Computed values

Formula	Symmetry	Case	Functional	Remark	Energy of substitution [eV]
zinc oxide	F-43m	Al_Zn center, 1 of 16 replaced	DFT-LDA	doubtful: it includes the strain energy of another functional's geometry	-2.9
Nb3BaO6	R3m	Ta_Nb center, 1 of 9 replaced	DFT (PBEsol)	-	0.0
PtSeTe	P3m1	S_Se center, 1 of 9 replaced	rev-vdW-DF2	doubtful: it includes the strain energy of another functional's geometry	-0.1
PbSn3Te4	Pm-3m	Sb_Te center (next to 6 Sn), 1 of 16 replaced	PET-OMAD-S (machine-learned potential)	-	0.7